Relaxed structures from a DFT study of a Ge vacancy near the interface of HfO2 on Ge(001)

They can include metastable forms and reference structures, such as a clean host or a free molecule. Learned potentials proposed many of the starting structures, and made any amorphous part.

A periodic cell (Ge87H4Hf37O86, charge +1, net moment 1 μB), relaxed in r2SCAN:
214
Lattice="11.3521 0 0 0 11.3521 0 -0.0988 -0.4446 27.7928" pbc="T T T"
Ge 0.347 2.451 0.505
Ge 8.16 5.518 0.525
Ge 5.88 7.933 0.511
Ge 11.119 8.755 0.464
Ge 2.649 0.084 0.609
Ge 5.112 3.224 0.626
Ge 3.291 4.987 0.661
Ge 8.821 11.244 0.694
Ge 9.842 7.007 1.677
Ge 7.1 9.765 1.716
Ge 4.219 1.376 1.933
Ge 4.212 6.877 1.94
Ge 1.472 4.075 1.971
Ge 6.939 4.07 2.017
Ge 1.312 9.907 1.975
Ge 10.106 1.363 2.082
Ge 11.299 5.592 3.161
Ge 5.688 11.209 3.184
Ge 8.504 2.724 3.341
Ge 2.793 8.407 3.255
Ge 8.504 8.396 3.251
Ge 2.8 2.66 3.46
Ge 5.655 5.575 3.451
Ge 0.034 11.249 3.538
Ge 7.096 1.234 4.689
Ge 9.928 4.197 4.697
Ge 1.372 6.962 4.652
Ge 4.269 9.822 4.662
Ge 4.236 4.117 4.807
Ge 7.107 7.019 4.761
Ge 9.89 9.781 4.772
Ge 1.446 1.304 4.923
Ge 5.699 2.671 6.139
Ge 2.788 5.57 6.125
Ge -0.006 8.356 6.131
Ge 5.663 8.426 6.146
Ge -0.02 2.786 6.192
Ge 8.527 5.587 6.153
Ge 2.916 11.209 6.196
Ge 8.5 11.236 6.17
Ge 7.113 4.115 7.534
Ge 4.21 6.98 7.532
Ge 1.455 9.769 7.52
Ge 4.315 1.293 7.62
Ge 9.92 1.331 7.586
Ge 1.429 4.183 7.609
Ge 9.954 6.958 7.592
Ge 7.099 9.828 7.573
Ge 5.625 5.52 8.904
Ge 0.027 11.178 8.92
Ge 5.736 -0.127 9.03
Ge 2.846 2.729 9.004
Ge 8.567 2.804 9.035
Ge 2.796 8.364 9.011
Ge 8.556 8.418 8.98
Ge 0.072 5.639 9.056
Ge 7.051 6.947 10.245
Ge 1.422 1.248 10.348
Ge 7.208 1.289 10.384
Ge 4.216 4.193 10.435
Ge 10.157 9.662 10.407
Ge 4.246 9.806 10.361
Ge 10.035 4.218 10.479
Ge 1.271 7.197 10.561
Ge 8.547 5.752 11.749
Ge 5.642 8.315 11.7
Ge 2.851 -0.146 11.791
Ge 8.744 -0.139 11.781
Ge 0.04 2.613 11.825
Ge 5.704 2.688 11.786
Ge 2.724 5.634 11.958
Ge 7.324 9.632 12.921
Ge 7.325 4.041 12.987
Ge 4.391 1.174 13.205
Ge 1.45 3.973 13.29
Ge 4.304 6.942 13.312
Ge 1.524 9.797 13.308
Ge 10.04 1.21 13.39
Ge 8.74 7.636 13.495
Ge 6.124 5.628 14.303
O 7.199 7.133 14.426
Ge 5.876 10.964 14.414
Ge 9.004 3.14 14.523
Ge 2.772 2.368 14.663
Ge 3.316 8.758 14.657
Ge 11.003 4.519 14.814
Ge 0.308 -0.014 14.86
Ge 10.383 6.809 15.198
O 4.601 9.97 15.223
O 1.578 1.203 15.443
H 6.588 0.369 15.554
O 0.464 7.546 15.869
O 6.343 5.389 16.047
O 3.394 2.82 16.23
O 8.324 3.114 16.161
H 0.122 3.994 16.175
O 2.874 8.506 16.336
O 7.835 9.259 16.271
O 10.97 10.615 16.262
O 3.095 5.661 16.436
O 9.087 6.535 16.446
Hf 6.987 7.55 16.559
O 5.27 8.104 17.177
O 4.397 0.572 17.345
Hf 1.859 6.976 17.311
Hf 7.199 4.11 17.478
Hf 4.194 9.843 17.506
O 2.216 10.691 17.488
O 8.205 0.576 17.631
O 5.585 2.972 17.566
Hf 2.424 1.34 17.703
Hf 3.837 4.368 17.714
O 0.185 5.905 17.966
Hf 6.247 1.101 18.055
Hf 8.273 9.899 18.143
O 0.343 1.113 18.165
O 2.04 3.351 18.178
O 10.153 8.689 18.192
Hf 0.369 10.129 18.157
O 6.168 10.363 18.273
Hf 9.766 6.779 18.377
O 5.59 5.417 18.477
O 7.737 7.766 18.507
Hf 9.778 1.547 18.689
O 8.229 5.336 18.706
O 1.622 8.425 18.821
O 2.657 5.718 18.942
O 7.935 2.758 19.017
O 10.396 3.527 18.983
O 9.888 10.867 19.148
Hf 0.809 4.408 19.303
O 3.961 9.858 19.517
Hf 6.596 6.499 19.748
O 2.816 1.205 19.783
O 5.708 1 19.934
O 4.092 3.78 19.965
O 0.902 10.594 20.06
O 7.72 10.174 20.186
O 10.061 6.121 20.285
Hf 8.941 4.133 20.407
O 5.89 8.197 20.468
Hf 5.732 10.278 20.597
Hf 2.402 9.204 20.688
O 10.125 1.438 20.768
O 1.199 3.031 20.811
Hf 4.341 2.098 20.942
Hf 3.285 5.491 20.895
Hf 1.129 0.999 21.142
O 7.643 5.499 21.138
O 1.112 5.555 21.064
Hf 9.423 10.57 21.191
O 3.278 7.433 21.287
O 5.231 5.828 21.486
O 10.314 3.977 21.922
O 9.468 8.63 21.911
O 7.943 3.14 22.006
Hf 10.893 6.824 21.988
O 0.847 8.356 22.022
O 4.17 9.632 22.006
O 2.028 10.786 22.166
O 5.363 0.432 22.332
O 2.981 1.73 22.392
Hf 5.09 7.818 22.366
O 10.94 -0.284 22.457
O 8.3 0.346 22.458
O 5.184 3.189 22.626
Hf 0.878 4.008 22.623
O 2.908 4.506 22.621
Hf 6.647 4.587 22.678
O 6.703 9.32 22.697
Hf 9.543 2.031 22.797
O 0.352 2.014 23.181
O 9.399 6.442 23.328
O 6.692 6.789 23.304
Hf 3.624 -0.093 23.394
Hf 0.646 9.745 23.506
O 0.535 5.831 23.562
Hf 8.288 8.221 23.62
Hf 6.721 -0.148 23.831
Hf 3.695 3.327 24.043
O 4.549 7.526 24.307
O 2.507 9.768 24.316
O 9.506 3.442 24.441
O 10.357 8.942 24.467
O 7.245 4.707 24.596
O 9.654 1.001 24.679
O 1.63 3.701 24.666
O 5.002 10.507 24.718
O 8.032 9.95 24.833
O 2.948 1.441 24.877
O 7.031 1.584 24.882
O 4.682 4.768 24.947
Hf 9.21 5.43 25.064
O 0.412 -0.276 25.184
Hf 0.938 1.681 25.165
Hf 6.002 6.337 25.259
O 8.02 7.087 25.45
Hf 1.307 5.718 25.503
Hf 3.622 8.808 25.646
Hf 9.803 10.533 25.595
Hf 8.572 2.278 25.847
O 2.137 7.479 25.769
O 10.846 5.757 26.176
O 10.979 2.355 26.668
O 5.211 7.802 26.672
O 8.552 4.135 26.894
O 2.408 4.859 26.949
O 8.619 0.468 27.017
H 5.48 2.375 27.011
H 0.394 7.969 26.97
O 3.318 9.962 27.25
O 1.515 0.905 27.573
O 6.693 6.048 27.602
O 9.904 9.666 27.58

A periodic cell (Ge87H4Hf37O86), relaxed in r2SCAN:
214
Lattice="11.3521 0 0 0 11.3521 0 -0.0988 -0.4446 27.7928" pbc="T T T"
Ge 11.091 8.771 0.447
Ge 0.34 2.465 0.486
Ge 8.147 5.522 0.516
Ge 5.861 7.942 0.497
Ge 2.653 0.091 0.586
Ge 5.111 3.233 0.634
Ge 3.299 4.998 0.68
Ge 8.785 11.274 0.691
Ge 9.827 7.013 1.668
Ge 7.085 9.77 1.714
Ge 4.215 1.379 1.927
Ge 1.305 9.911 1.947
Ge 1.463 4.081 1.962
Ge 6.935 4.082 2.021
Ge 4.213 6.886 1.952
Ge 10.1 1.374 2.069
Ge 11.292 5.599 3.16
Ge 8.491 8.394 3.246
Ge 5.675 11.213 3.187
Ge 8.501 2.733 3.34
Ge 2.78 8.416 3.253
Ge 2.791 2.663 3.453
Ge 5.652 5.582 3.46
Ge 0.023 11.244 3.521
Ge 7.09 1.241 4.689
Ge 9.919 4.205 4.698
Ge 1.369 6.965 4.659
Ge 4.253 9.83 4.663
Ge 4.228 4.119 4.807
Ge 7.098 7.027 4.769
Ge 9.883 9.771 4.764
Ge 1.434 1.3 4.907
Ge 5.693 2.68 6.145
Ge 2.793 5.571 6.138
Ge -0.014 8.355 6.14
Ge 5.643 8.431 6.148
Ge 11.318 2.774 6.181
Ge 8.515 5.59 6.156
Ge 2.901 11.217 6.197
Ge 8.481 11.216 6.159
Ge 1.448 9.778 7.529
Ge 4.307 1.299 7.625
Ge 9.901 1.304 7.564
Ge 7.099 4.128 7.552
Ge 1.414 4.173 7.593
Ge 4.214 6.988 7.558
Ge 9.937 6.956 7.596
Ge 7.072 9.827 7.587
Ge 0.006 11.179 8.928
Ge 2.835 2.733 9.001
Ge 8.552 2.764 9.004
Ge 0.027 5.581 9.036
Ge 5.666 5.575 8.957
Ge 2.782 8.366 9.026
Ge 8.523 8.412 8.984
Ge 5.697 -0.137 9.056
Ge 1.438 1.224 10.35
Ge 7.178 1.291 10.395
Ge 4.204 4.224 10.414
Ge 7.172 6.904 10.366
Ge 10.149 9.622 10.401
Ge 4.226 9.793 10.425
Ge 9.956 4.178 10.451
Ge 1.175 7.207 10.504
Ge 5.684 8.301 11.735
Ge 8.765 -0.122 11.799
Ge 0.037 2.624 11.766
Ge 5.686 2.744 11.799
Ge 2.702 5.712 11.91
Ge 8.834 5.86 11.884
Ge 2.753 11.153 11.869
Ge 7.363 4.148 12.875
Ge 7.167 9.847 12.98
Ge 4.221 1.303 13.153
Ge 1.383 4.079 13.227
Ge 4.253 7.008 13.325
Ge 1.266 9.671 13.275
Ge 10.102 1.233 13.393
Ge 6.103 5.668 14.226
Ge 5.669 -0.183 14.396
Ge 8.956 3.145 14.427
Ge 8.392 8.461 14.584
Ge 3.197 8.878 14.599
Ge 2.696 2.52 14.672
Ge 10.877 4.642 14.662
O 7.001 7.228 14.672
Ge 0.392 0.026 14.916
Ge 10.239 6.887 15.234
O 4.53 10.042 15.25
H 6.452 0.505 15.547
O 1.538 1.376 15.576
O 6.258 5.23 15.979
O 0.337 7.553 15.986
O 8.397 3.043 16.132
H 0.016 4.222 16.062
O 3.505 2.882 16.192
O 2.801 8.523 16.289
O 7.843 8.97 16.255
O 3.125 5.672 16.402
O 10.922 10.876 16.394
O 8.999 6.32 16.517
Hf 6.699 7.196 16.797
O 5.116 8.084 17.209
Hf 1.861 6.96 17.271
O 4.38 0.6 17.363
Hf 7.319 4.051 17.433
Hf 4.129 9.854 17.463
O 2.18 10.709 17.459
O 8.211 0.482 17.58
O 5.667 2.989 17.607
Hf 2.468 1.359 17.656
Hf 3.907 4.385 17.655
Hf 6.275 1.069 18.013
O 0.213 5.874 17.995
O 2.108 3.348 18.146
O 10.112 8.632 18.142
Hf 8.256 9.829 18.145
Hf 0.364 10.043 18.141
O 6.16 10.32 18.156
O 5.731 5.607 18.329
Hf 9.769 6.702 18.376
O 0.482 1.092 18.564
Hf 9.778 1.498 18.648
O 7.71 7.71 18.567
O 8.252 5.247 18.78
O 1.667 8.376 18.785
O 10.428 3.491 18.939
O 2.716 5.694 18.913
O 7.984 2.67 18.964
O 9.87 10.809 19.124
Hf 0.844 4.373 19.275
O 3.954 9.851 19.504
O 2.896 1.17 19.771
O 5.749 0.954 19.897
O 4.205 3.782 19.917
Hf 6.659 6.445 19.865
O 7.69 10.132 20.129
O 0.839 10.387 20.057
O 10.092 6.092 20.296
Hf 8.999 4.035 20.432
O 5.903 8.163 20.478
Hf 5.704 10.247 20.586
O 10.013 1.467 20.698
Hf 2.419 9.141 20.69
Hf 1.121 0.942 20.824
O 1.213 2.983 20.787
Hf 4.418 2.091 20.93
Hf 3.322 5.455 20.866
O 1.158 5.511 21.034
O 7.737 5.433 21.209
Hf 9.379 10.529 21.175
O 3.3 7.383 21.3
O 5.288 5.798 21.471
O 10.37 3.934 21.931
O 9.469 8.623 21.899
O 7.983 3.076 22.023
Hf 10.948 6.772 21.996
O 4.156 9.59 21.999
O 0.86 8.344 22.057
O 2.018 10.834 22.061
O 5.37 0.383 22.277
O 10.899 -0.179 22.387
O 8.265 0.289 22.432
O 3.08 1.767 22.41
Hf 5.109 7.789 22.384
O 5.263 3.163 22.586
Hf 0.945 3.933 22.624
O 2.966 4.456 22.577
Hf 6.709 4.542 22.721
O 6.706 9.281 22.694
Hf 9.604 1.96 22.802
Hf 3.607 -0.087 23.336
O 0.339 2.044 23.315
O 6.718 6.758 23.319
O 9.459 6.436 23.35
Hf 0.608 9.834 23.446
O 0.593 5.762 23.537
Hf 8.312 8.201 23.635
Hf 6.716 -0.178 23.823
Hf 3.762 3.275 24.014
O 4.555 7.508 24.304
O 2.457 9.81 24.274
O 9.467 3.406 24.431
O 10.341 8.998 24.424
O 7.274 4.672 24.642
O 9.476 0.956 24.652
O 1.749 3.691 24.675
O 4.974 10.464 24.661
O 3.036 1.412 24.883
O 6.88 1.581 24.87
O 4.74 4.757 24.89
O 7.99 9.911 24.858
O 0.352 -0.215 25.142
Hf 9.251 5.394 25.08
Hf 1.043 1.694 25.23
Hf 6.018 6.324 25.278
Hf 1.368 5.714 25.486
O 8.058 7.058 25.451
Hf 3.62 8.839 25.597
Hf 9.764 10.551 25.598
O 2.142 7.499 25.715
Hf 8.443 2.287 25.797
O 10.901 5.726 26.153
O 11.011 2.375 26.637
O 5.194 7.814 26.654
O 8.563 4.124 26.9
O 2.466 4.909 26.949
H 0.323 7.981 26.928
O 8.567 0.499 27.01
H 5.477 2.402 27.011
O 3.305 9.982 27.201
O 1.533 0.929 27.536
O 6.673 6.048 27.573
O 9.877 9.698 27.574

A periodic cell (Ge87H4Hf37O86, charge -3, net moment 1 μB), relaxed in r2SCAN:
214
Lattice="11.3521 0 0 0 11.3521 0 -0.0988 -0.4446 27.7928" pbc="T T T"
Ge 0.353 2.413 0.492
Ge 8.169 5.486 0.532
Ge 5.875 7.909 0.488
Ge 11.126 8.722 0.495
Ge 2.661 0.015 0.615
Ge 3.295 4.969 0.633
Ge 5.114 3.204 0.652
Ge 8.812 11.249 0.701
Ge 9.827 6.989 1.7
Ge 7.087 9.751 1.716
Ge 4.208 1.346 1.94
Ge 1.461 4.064 1.947
Ge 4.203 6.861 1.934
Ge 6.936 4.062 2.044
Ge 1.32 9.867 2.005
Ge 10.095 1.369 2.093
Ge 11.294 5.577 3.179
Ge 5.671 11.195 3.21
Ge 2.787 8.374 3.294
Ge 8.484 8.386 3.265
Ge 8.493 2.717 3.38
Ge 2.78 2.649 3.457
Ge 5.636 5.571 3.468
Ge 0.014 11.233 3.543
Ge 7.068 1.23 4.723
Ge 9.91 4.208 4.731
Ge 1.353 6.946 4.699
Ge 4.24 9.819 4.7
Ge 4.202 4.114 4.82
Ge 7.079 7.028 4.786
Ge 9.858 9.777 4.793
Ge 1.417 1.298 4.931
Ge 5.665 2.684 6.167
Ge 11.303 2.776 6.212
Ge 2.771 5.557 6.176
Ge 8.502 5.61 6.19
Ge 5.638 8.433 6.183
Ge 11.314 8.363 6.165
Ge 2.863 11.203 6.239
Ge 8.449 11.215 6.204
Ge 4.276 1.303 7.648
Ge 9.869 1.325 7.591
Ge 7.066 4.149 7.574
Ge 1.379 4.179 7.648
Ge 4.18 7.008 7.58
Ge 9.908 6.995 7.648
Ge 1.384 9.787 7.594
Ge 7.048 9.825 7.654
Ge 2.826 2.741 9.04
Ge 8.488 2.77 9.027
Ge 5.623 5.586 8.978
Ge 11.255 11.189 8.982
Ge 5.649 -0.117 9.102
Ge 0.017 5.636 9.078
Ge 2.71 8.328 9.054
Ge 8.547 8.485 9.077
Ge 1.364 1.257 10.346
Ge 9.921 4.201 10.441
Ge 7.075 6.998 10.374
Ge 4.13 9.8 10.423
Ge 7.118 1.327 10.465
Ge 4.207 4.226 10.472
Ge 1.117 7.226 10.63
Ge 10.132 9.679 10.615
Ge 0.02 2.706 11.774
Ge 5.619 8.401 11.774
Ge 8.649 -0.048 11.894
Ge 5.662 2.755 11.873
Ge 2.659 5.668 11.859
Ge 8.573 5.725 11.852
Ge 2.635 11.157 11.856
Ge 4.069 1.328 13.102
Ge 10.182 7.271 13.134
Ge 7.066 9.91 13.116
Ge 7.255 4.116 13.179
Ge 4.127 7.052 13.249
Ge 1.286 4.182 13.269
Ge 10.088 1.369 13.405
Ge 1.132 9.771 13.378
Ge 5.837 5.698 14.294
Ge 5.486 -0.122 14.398
Ge 10.758 5.219 14.434
Ge 8.268 8.312 14.534
Ge 2.665 2.644 14.628
Ge 9.177 3.32 14.569
Ge 3.093 8.884 14.6
O 6.764 7.239 14.736
Ge 0.38 0.246 14.994
O 4.407 10.052 15.275
H 6.238 0.626 15.516
O 1.586 1.531 15.668
O 3.804 3.209 15.794
H 11.248 5.354 15.869
O 5.782 5.292 16.039
O 8.918 2.966 16.349
O 2.959 5.781 16.295
O 2.648 8.521 16.263
O 8.032 8.792 16.289
O 10.816 -0.048 16.522
O 8.448 5.921 16.679
Hf 6.604 7.132 16.864
O -0.032 8.102 17.057
O 7.998 0.449 17.246
Hf 4.037 4.523 17.349
O 4.993 8.082 17.299
O 4.302 0.633 17.381
Hf 7.588 4.181 17.437
Hf 1.809 7.005 17.419
O 5.857 3.07 17.452
Hf 4.029 9.831 17.499
O 2.058 10.663 17.517
Hf 6.223 1.167 17.941
Hf 2.395 1.293 17.872
O 2.269 3.345 17.938
O 0.247 5.737 17.884
Hf 9.79 1.58 17.993
Hf 9.833 6.908 18.132
Hf 0.205 9.924 18.092
Hf 8.12 9.91 18.111
O 6.078 10.314 18.218
O 5.924 5.62 18.382
O 7.707 7.677 18.543
O 0.489 1.185 18.675
O 8.098 2.529 18.834
O 10.507 3.419 18.829
O 2.845 5.698 18.807
O 9.709 -0.203 18.895
O 1.812 8.387 18.928
O 9.827 8.865 18.867
O 8.416 5.114 18.992
Hf 0.944 4.283 19.136
O 3.924 9.895 19.539
O 5.756 0.994 19.86
O 2.849 1.12 19.86
O 4.256 3.736 19.888
Hf 6.886 6.399 19.94
O 10.245 6.538 20.02
O 7.719 10.194 20.135
O 0.476 10.295 20.098
Hf 9.107 3.759 20.42
O 6.025 8.15 20.517
Hf 5.711 10.244 20.52
O 1.269 2.967 20.734
Hf 2.404 9.095 20.739
Hf 0.875 0.955 20.83
O 10.158 1.678 20.845
Hf 3.414 5.429 20.768
Hf 4.424 2.079 20.912
O 1.288 5.487 20.871
Hf 9.592 10.244 20.888
O 7.905 5.285 21.292
O 3.373 7.364 21.274
O 5.394 5.758 21.436
O 10.491 4.423 21.734
Hf 10.896 6.673 21.852
O 9.464 8.497 21.887
O 0.87 8.274 22.045
O 4.195 9.556 22
O 1.974 10.831 22.016
O 8.088 2.94 22.08
O 5.427 0.314 22.245
O 10.837 -0.276 22.351
O 8.354 0.037 22.421
Hf 5.171 7.739 22.359
O 3.191 1.738 22.479
Hf 0.97 3.974 22.512
O 3.014 4.419 22.503
O 5.321 3.118 22.577
Hf 6.787 4.466 22.737
Hf 9.534 1.642 22.776
O 6.737 9.17 22.819
O 0.347 2.008 23.116
Hf 3.628 -0.143 23.288
O 6.759 6.664 23.332
O 9.519 6.407 23.382
Hf 0.631 9.76 23.405
O 0.725 5.795 23.474
Hf 8.377 8.163 23.672
Hf 6.766 -0.277 23.772
Hf 3.739 3.223 23.962
O 2.506 9.699 24.19
O 4.6 7.476 24.301
O 9.613 3.378 24.427
O 10.377 8.933 24.43
O 1.714 3.656 24.585
O 9.749 0.919 24.745
O 7.346 4.594 24.675
O 4.982 10.481 24.67
O 7.155 1.499 24.758
O 4.782 4.701 24.848
O 2.917 1.369 24.876
O 8.07 9.895 24.909
O 0.463 -0.334 25.131
Hf 0.923 1.666 25.064
Hf 9.305 5.357 25.061
Hf 6.046 6.262 25.256
Hf 1.408 5.69 25.403
O 8.089 7.009 25.475
Hf 3.651 8.808 25.573
Hf 9.855 10.469 25.632
Hf 8.621 2.274 25.792
O 2.191 7.462 25.753
O 10.966 5.697 26.125
O 11.031 2.324 26.647
O 5.232 7.775 26.643
O 8.629 4.078 26.948
O 2.521 4.813 26.867
O 8.633 0.459 27.022
H 5.499 2.366 27.037
H 0.378 7.922 26.987
O 3.317 9.928 27.212
O 1.484 0.807 27.629
O 6.689 6.002 27.596
O 9.927 9.654 27.624

A periodic cell (Ge87H4Hf37O86, charge -2), relaxed in r2SCAN:
214
Lattice="11.3521 0 0 0 11.3521 0 -0.0988 -0.4446 27.7928" pbc="T T T"
Ge 0.35 2.415 0.487
Ge 8.169 5.489 0.531
Ge 5.874 7.913 0.486
Ge 11.124 8.725 0.488
Ge 2.659 0.017 0.613
Ge 5.115 3.205 0.645
Ge 3.295 4.97 0.623
Ge 8.809 11.252 0.694
Ge 9.826 6.993 1.696
Ge 7.086 9.755 1.71
Ge 4.206 1.349 1.933
Ge 1.459 4.069 1.936
Ge 4.198 6.864 1.925
Ge 6.932 4.065 2.039
Ge 1.316 9.872 2.001
Ge 10.091 1.37 2.085
Ge 11.292 5.579 3.17
Ge 5.673 11.2 3.199
Ge 2.785 8.38 3.285
Ge 8.479 8.389 3.258
Ge 2.778 2.656 3.446
Ge 8.49 2.717 3.369
Ge 5.628 5.573 3.458
Ge 0.011 11.24 3.538
Ge 7.066 1.234 4.714
Ge 9.906 4.207 4.717
Ge 1.351 6.951 4.686
Ge 4.243 9.824 4.687
Ge 4.198 4.117 4.812
Ge 7.069 7.028 4.775
Ge 9.855 9.78 4.78
Ge 1.417 1.31 4.92
Ge 5.663 2.687 6.157
Ge 11.302 2.787 6.206
Ge 2.767 5.563 6.166
Ge 8.489 5.601 6.169
Ge 5.633 8.436 6.178
Ge 11.311 8.367 6.151
Ge 2.873 11.218 6.217
Ge 8.448 11.217 6.193
Ge 4.276 1.312 7.641
Ge 9.861 1.334 7.576
Ge 7.059 4.147 7.566
Ge 1.38 4.19 7.642
Ge 4.176 7.006 7.575
Ge 9.894 6.988 7.613
Ge 1.395 9.8 7.556
Ge 7.042 9.836 7.643
Ge 11.292 -0.136 8.948
Ge 2.823 2.752 9.037
Ge 8.486 2.767 9.024
Ge 5.621 5.59 8.977
Ge 2.711 8.358 9.038
Ge 5.643 -0.116 9.098
Ge -0.02 5.632 9.063
Ge 8.53 8.457 9.053
Ge 1.373 1.27 10.35
Ge 9.906 4.197 10.444
Ge 7.07 6.992 10.382
Ge 4.128 9.811 10.425
Ge 7.127 1.311 10.452
Ge 4.189 4.246 10.464
Ge 10.133 9.692 10.511
Ge 1.092 7.246 10.569
Ge 0.014 2.71 11.771
Ge 5.613 8.402 11.771
Ge 2.634 -0.19 11.861
Ge 8.677 -0.075 11.92
Ge 5.657 2.753 11.879
Ge 2.624 5.703 11.895
Ge 8.564 5.716 11.863
Ge 4.073 1.329 13.1
Ge 7.063 9.903 13.11
Ge 7.242 4.107 13.182
Ge 10.177 7.24 13.153
Ge 1.269 4.182 13.276
Ge 4.124 7.069 13.256
Ge 10.106 1.361 13.407
Ge 1.129 9.78 13.376
Ge 5.823 5.692 14.302
Ge 5.492 -0.116 14.405
Ge 10.734 5.194 14.462
Ge 8.26 8.302 14.539
Ge 2.672 2.649 14.633
Ge 9.155 3.298 14.578
Ge 3.092 8.896 14.608
O 6.762 7.228 14.726
Ge 0.398 0.246 15.013
O 4.408 10.06 15.267
H 6.26 0.62 15.515
O 1.595 1.54 15.665
O 3.824 3.236 15.765
H 11.225 5.327 15.897
O 5.774 5.294 16.04
O 2.959 5.788 16.293
O 2.644 8.531 16.262
O 8.034 8.787 16.281
O 8.904 2.956 16.35
O 10.823 -0.047 16.523
O 8.444 5.914 16.672
Hf 6.601 7.13 16.869
O -0.03 8.098 17.053
O 7.999 0.45 17.252
O 4.993 8.09 17.283
O 4.303 0.639 17.379
Hf 7.582 4.18 17.448
Hf 4.037 4.528 17.355
Hf 1.809 7.007 17.422
O 5.851 3.072 17.454
Hf 4.032 9.839 17.51
O 2.059 10.669 17.514
Hf 2.396 1.29 17.9
O 2.278 3.343 17.925
O 0.25 5.735 17.878
Hf 6.224 1.169 17.952
Hf 9.789 1.58 18.012
Hf 9.833 6.903 18.134
Hf 0.209 9.916 18.1
Hf 8.12 9.909 18.116
O 6.076 10.317 18.214
O 5.924 5.623 18.38
O 7.703 7.679 18.538
O 0.487 1.191 18.682
O 8.093 2.535 18.838
O 10.504 3.427 18.829
O 2.845 5.699 18.805
O 9.711 -0.209 18.897
O 1.81 8.396 18.926
O 9.826 8.86 18.86
O 8.413 5.123 18.994
Hf 0.948 4.279 19.132
O 3.925 9.896 19.542
O 5.756 0.993 19.867
O 2.85 1.115 19.873
O 4.253 3.735 19.889
Hf 6.883 6.404 19.945
O 10.248 6.536 20.018
O 7.717 10.194 20.133
O 0.477 10.297 20.103
Hf 9.108 3.771 20.425
O 6.022 8.152 20.518
Hf 5.71 10.246 20.53
O 1.267 2.967 20.73
Hf 2.401 9.098 20.745
Hf 0.869 0.957 20.846
O 10.15 1.678 20.838
Hf 3.413 5.43 20.77
Hf 4.428 2.083 20.923
O 1.288 5.485 20.866
Hf 9.588 10.247 20.895
O 7.906 5.294 21.296
O 3.371 7.366 21.273
O 5.394 5.76 21.435
O 10.489 4.428 21.738
Hf 10.895 6.677 21.854
O 9.462 8.498 21.885
O 0.869 8.276 22.046
O 4.19 9.559 22.004
O 1.97 10.833 22.024
O 8.086 2.946 22.078
O 5.421 0.318 22.249
O 10.833 -0.273 22.354
O 8.35 0.038 22.418
Hf 5.166 7.74 22.362
O 3.188 1.743 22.483
Hf 0.97 3.978 22.509
O 3.013 4.423 22.505
O 5.32 3.121 22.582
Hf 6.787 4.469 22.739
Hf 9.527 1.644 22.773
O 6.732 9.175 22.814
O 0.345 2.008 23.103
Hf 3.623 -0.139 23.295
O 6.756 6.667 23.333
O 9.516 6.412 23.382
Hf 0.629 9.761 23.409
O 0.724 5.801 23.472
Hf 8.372 8.165 23.672
Hf 6.761 -0.275 23.775
Hf 3.735 3.227 23.966
O 2.503 9.7 24.195
O 4.595 7.476 24.302
O 9.616 3.383 24.426
O 10.373 8.935 24.43
O 1.706 3.657 24.58
O 9.75 0.925 24.743
O 7.347 4.595 24.677
O 4.979 10.484 24.674
O 7.156 1.503 24.752
O 2.908 1.37 24.878
O 4.782 4.702 24.851
O 8.066 9.898 24.908
O 0.46 -0.332 25.131
Hf 0.913 1.67 25.056
Hf 9.305 5.363 25.059
Hf 6.045 6.263 25.255
Hf 1.405 5.694 25.399
O 8.086 7.011 25.475
Hf 3.649 8.808 25.575
Hf 9.852 10.473 25.628
Hf 8.62 2.281 25.787
O 2.188 7.463 25.762
O 10.965 5.702 26.126
O 11.026 2.326 26.646
O 5.232 7.777 26.642
O 2.523 4.806 26.857
O 8.63 0.462 27.02
H 5.5 2.365 27.032
O 8.63 4.082 26.951
H 0.382 7.923 26.985
O 3.32 9.926 27.219
O 1.48 0.808 27.632
O 6.689 6.006 27.603
O 9.923 9.654 27.623
